Calculated properties

(ethylcyclopentadienyl)(pyrrolyl)ruthenium adsorbed on a full inhibitor layer of acetic acid (bound by AcOH + OH* → C2H3O2* + H2O; 0.7 per nm²) on SiOCH model surface of methylated a-SiO2 (2.8 Si-CH3/nm², 1.4 OH/nm²) (1.45 nm² of surface per supercell) was studied in optB88-vdW//r²SCAN+rVV10 (remark: not checked against measurements; one patch of a glass that a learned potential made; the slab may have a lower form), where its molecular ΔE_ads (negative for binding) equals -0.86 eV.